DFT results

Calculations on a Ca monovacancy in triclinic Na₂Ca₃Si₆O₁₆ [P1̄] (site 2i at 0.47 0.62 0.62) with r2SCAN with HSE06 band edges yield a unpaired electrons (charge +2) of 0.00, a unpaired electrons (charge +1) of 1, a unpaired electrons (charge 0) of 0.00, a unpaired electrons (charge -1) of 1 and a unpaired electrons (charge -2) of 0.00.
Calculations on a (0001)-oriented hexagonal ScHfAu₂Ga₂ surface [P6̄m2] (outermost layer Au, subsurface Ga and, on the other side, outermost layer Sc, subsurface Au) with DFT-r2SCAN yield a mean surface energy of 1.28 J/m² and a mean tensile surface stress averaged over directions of 0.2 N/m.